Computed values

Task: estimate the r²SCAN result for the (100) surface of Hf3Zr2Mn (space group Cmmm) (4.9 Å film).
Answer: density of states within about 0.2 eV of the Fermi energy 1.200 states/eV per atom

Q: What does GGA-PBEsol give for iridium at the rhodium position in CaYRh4Ge4 (space group Cmmm) (1 of 12 replaced)?
A: The energy of substitution is 0.4 eV.

Q: What does r²SCAN+SOC give for a neutral tantalum monovacancy (site 1 of 3) in HfTa5C5 (space group C2/m) (relative to the pure elements, supercell of 33 atoms) (remark: doubtful: it includes the strain energy of another functional's geometry)?
A: The formation enthalpy is 3.6 eV.

Q: What does MACE-MPA-0+D3(BJ) (machine-learned potential) give for a neutral Se vacancy (site 8 of 9) in Hf3Zr2SSe9 (space group P3m1) (45-atom cell, from the pure elements)?
A: The formation enthalpy is 3.1 eV.

Task: estimate the HSE result for Hf2Ni2AlAs (space group I-42d).
Answer: Hill shear modulus 86.39 GPa, aggregate Young's modulus Y (VRH) 216.4 GPa, elastic constant C11 262.6 GPa, elastic constant C12 88.48 GPa, elastic constant C13 89.62 GPa and elastic constant C33 251.4 GPa

Task: estimate the GGA-PBEsol result for the (0001) Au2Sb surface (space group P6_3/mmc) (4.3 Å thick film) (remark: doubtful).
Answer: density of states within about 0.2 eV of the Fermi energy 0.639 states/eV per atom

Task: estimate the HSE12s result for a neutral selenium monovacancy (site 5 of 6) in a sheet of TiSnSSe3 (cell size N_atoms = 36) (remark: doubtful).
Answer: workfunction 5.5 eV

Q: What does PET-OMAD-S (machine-learned potential) give for neutral hydrogen in an interstitial position in Ba3Sc2NbO9 (space group P-3m1) (relative to the pure elements, supercell of 30 atoms)?
A: The formation enthalpy is -2.1 eV.

Task: estimate the SevenNet-l3i5 (machine-learned potential) result for the (110) LaRhGe surface (space group I4_1md) (7.6 Å thick film).
Answer: surface energy per unit area 0.9 J/m^2

Task: estimate the GGA-PBEsol result for LaPrRh6B4 (space group P6/mmm).
Answer: density 9.871 g/cm3, nearest-neighbor distance averaged over all atoms 2.348 Å, unit-cell parameter a 5.427 Å, c-axis length 6.203 Å, avg. distance from Pr to its 20 NNs 3.120 Å and avg. distance from La to its 20 NNs 3.130 Å

Q: What does MACE-MPA-0 (machine-learned potential) give for the (110) surface of Ta3Nb5 (space group P4/mmm) (6.9 Å film)?
A: The surface energy per unit area is 2.1 J/m^2.

Task: estimate the rev-vdW-DF2 result for indium at the tin position (next to 2 Ge and 2 Si) in Sn2GeSi9 (space group P1) (1 of 4 replaced) (remark: doubtful: it includes the strain energy of another functional's geometry).
Answer: energy of substitution 0.3 eV

Task: estimate the optPBE-vdW result for the (101) Ti5MoRu4 surface (space group P4/mmm) (12.0 Å thick film) (remark: doubtful: it includes the strain energy of another functional's geometry).
Answer: surface energy per unit area 2.8 J/m^2

Q: What does GGA-PBEsol give for NbMo2 (space group I4/mmm)?
A: The compression modulus is 249 GPa.

Task: estimate the GGA-PBEsol result for the (100) Fe2IrRh6 surface (space group C2/m) (12.4 Å thick film).
Answer: density of states within about 0.2 eV of the Fermi energy 1.364 states/eV per atom, spin polarization around the Fermi energy 12.56 % and maximum atom-resolved spin moment 2.933 μ_B

Q: What does HSE give for lanthanum at the yttrium position in YAl6 (space group P4/nbm) (1 of 4 replaced)?
A: The density of states within about 0.4 eV of the Fermi energy is 0.212 states/eV per atom.

Q: What does r²SCAN give for MnCu3Al4 (space group P4/mmm)?
A: The volume per atom is 13 Å^3/atom.

Task: estimate the GGA-PBEsol result for selenium at the zinc position in ilmenite-type ZnSiO3 (space group R-3) (1 of 8 replaced).
Answer: energy of substitution 5.3 eV

Task: estimate the r²SCAN result for TaMoRu5Co (space group I4mm).
Answer: E_form -0.1 eV atom⁻¹

Q: What does r²SCAN give for the (110) MnCo4 surface (space group I4/m) (11.6 Å thick film)?
A: The surface energy per unit area is 2.5 J/m^2.

Q: What does GGA-PBEsol give for LiH3Si2O6 (space group Fdd2)?
A: The static dielectric constant κ is 6.

Task: estimate the GGA-PBEsol result for the (11-20) Ni3Ag3Sn2 surface (space group R-3m) (10.9 Å thick film).
Answer: surface energy per unit area 1.1 J/m^2

Task: estimate the PET-OMat-S (machine-learned potential) result for In substituting for Hg in Li2HgBr4 (space group P-42m) (1 in 4).
Answer: energy of substitution -0.4 eV

Q: What does r²SCAN+SOC give for sulfur at the chlorine position in Rb2NbCl6 (space group Fm-3m) (1 of 24 replaced)?
A: The energy of substitution is 0.6 eV.